DFT results

compound & symmetry & case & functional & remark & result \\
\hline
monoclinic hafnium(IV) oxide & P21/c, no. 14 & Si-Nb pair (Si_Hf–Nb_Hf), charge -1, spin 1, about C1 symmetry, nucleus: O with 2 Hf at 2.01 to 2.07 Å and 1 Nb at 2.15 Å, 2.15 Å from the atom with the most spin & hybrid DFT (HSE06) & - & ¹⁷O isotropic hyperfine coupling constant 2.30 MHz; anisotropic ¹⁷O hyperfine coupling constant b (A∥ = a + 2b) -1.89 MHz; eQV_zz/h at the ¹⁷O nucleus -1.63 MHz; EFG asymmetry (Vxx − Vyy)/Vzz 0.50; Voronoi atomic spin population ρ 0.070 electrons; local s-channel spin population (PAW-sphere projection) -0.001 electrons \\
a-Ga2O3 & - & O atom (neighbours Ga at 1.83 Å (which has 4 O), Ga at 1.92 Å (4 O), Ga at 1.98 Å (5 O); 1.82 Å from the defect) at an O vacancy (charge +2; the missing O was bonded to 3 Ga; nearest metals Ga at 2.0 Å, Ga at 2.2 Å, Ga at 2.6 Å, Ga at 3.1 Å and Ga at 3.4 Å), broadening of 1 eV, energy axis shifted so the ZnO peak matches experiment & LAK with a full core hole on r2SCAN geometries & such values missed their lab check; a learned potential made the glass & O K-edge absorption onset at a cross section of 0.25 Mb 532.50 eV; centre of gravity of the oxygen K-edge X-ray absorption spectrum over 528–548 eV 538.68 eV; location of the 1st of 3 maxima in the O K-edge absorption cross-section 534.1 eV; energy of the 2nd of 3 maxima in the oxygen K-edge X-ray absorption spectrum 539.0 eV; O K-edge photoabsorption peak location (no. 3 of 3) 545.8 eV \\
Ru(0001), with a quarter layer of O in hcp hollows (2×2) & - & C atom (bonded to 3 H and N) of intact adsorbed MeNH2, coverage 0.99 per nm² & RPBE ΔSCF on r2SCAN+rVV10 geometries & its lab check passed, but had no case like this & C 1s binding energy (referenced to the Fermi level, calibrated to one measured line) 285.69 eV \\
β-trisilicon tetranitride & - & P-Mg pair (P_Si–Mg_Si), charge 0, spin 1/2, about C1 symmetry, nucleus: Si with 4 N at 1.72 to 1.74 Å, 1.74 Å from the atom with the most spin, mean of 2 alike & hybrid DFT (HSE06) & the isotropic part lacks core polarization & ²⁹Si isotropic hyperfine coupling constant 28.6 MHz; b(²⁹Si) (A∥ = a + 2b) 0.31 MHz \\
bare Pt(111) & - & surface Pt atom (bonded to H and 9 Pt; 0.1 Å above the adsorbate-free surface's top heavy atom; one of 3 alike) beside the adsorbed product of the step H2O → OH* + H* (H2O dissociates at a bond to H), coverage 0.94 per nm² & RPBE ΔSCF on r2SCAN+rVV10 geometries & the program warned about the relaxation's electronic state; the product may have lower forms & Pt 4f7/2 binding energy (referenced to the Fermi level, calibrated to one measured line) 70.84 eV; ΔBE(Pt 4f7/2) vs. the substrate peak -0.22 eV \\
amorphous InGaZnO_x (In/Ga/Zn molar ratio 2/1/2) & - & O atom (bonded to 2 In and 1 Ga; to 2 In, 1 Ga and 1 Zn without the defect; 3.07 Å from the defect) at interstitial H (charge -1; as H on metal; nearest metals Zn at 1.7 Å, Zn at 1.7 Å, In at 3.2 Å, In at 3.2 Å and Zn at 3.5 Å) & HSE06 on r2SCAN geometries & such values missed their lab check; a learned potential made the glass; usually not the lowest form at this charge & C_Q (e²qQ/h) of ¹⁷O 2.40 MHz \\
GaN with dual cation substitution by Zn (8.33%) and Ti (8.33%) in the layered-hexagonal (h-BN-type) phase, layers held planar & - & lattice-matched in plane to wurtzite (0001), biaxially strained by 0%, one SQS supercell (Ga40Zn4Ti4N48) & r2SCAN+rVV10 & not checked against measurements & energy difference from the wurtzite film, E − E_film(wurtzite) 466.4 meV per formula unit \\
Ir(cyclo[CH2CHCHCHCHCH])(EtCp) adsorbed on Ir(100) & - & - & RPBE//rev-vdW-DF2 & the same calculation in rev-vdW-DF2 missed its lab check; an adsorbate's ring lies on the surface, and has nearly left its metal & formation energy (reference species: Ir(s), CH4(g), H2(g)) 14.03 eV \\